Calculated properties

We ran PBEsol on Y2MnPd4As3 (space group P-4m2) and found that its computed bandgap energy is 0.00 eV.
When a 2D form of ordered GaTe0.5Se0.5 is calculated with PBEsol, the computed bandgap energy is 1.22 eV.
We ran HSE06 on Rh3Ni3Ru2Al8 (space group P4/mmm) (+0.5% biaxial strain parallel to (001)) and found that its computed bandgap energy is 0.00 eV.
When ordered Mg0.4Zn0.6S0.4Se0.6 (space group Imm2) (-1% biaxial strain parallel to (010)) is calculated with DD-r2SCANH+SOC, the computed bandgap energy is 3.58 eV.
When Ti3Ag3Ir2 (space group R-3m) is calculated with HSE06, the computed bandgap energy is 0.00 eV.
When HfRuFeGe (space group F-43m) is calculated with r²SCAN, the computed bandgap energy is 0.29 eV.
We ran r²SCAN on LuCrO4 (space group I4_1/amd) (moments aligned ferromagnetically) and found that its computed bandgap energy is 0.00 eV.
We ran revPBE0 on K2LiGaF6 (space group Fm-3m) (at 2.5 GPa) and found that its computed bandgap energy is 9.98 eV.
When UCo4Sn (space group F-43m) (+1% axial strain in the [111] direction) is calculated with HISS, the computed bandgap energy is 0.00 eV.
When BiSb3Te3 (space group R-3m) is calculated with HSE06+D3(BJ), the computed bandgap energy is 0.00 eV.
When ordered Cd0.25Hg0.75Te (space group Pmn2_1) (-1.5% biaxial strain parallel to (001)) is calculated with r²SCAN, the computed bandgap energy is 0.00 eV.
We ran HSE06 on Tc3Si2Te6 (space group P-31c) (at the lattice parameters of Mn3Si2Te6) (remark: doubtful: a missing or small moment may come from starting with too little spin, or none) and found that its computed bandgap energy is 0.00 eV.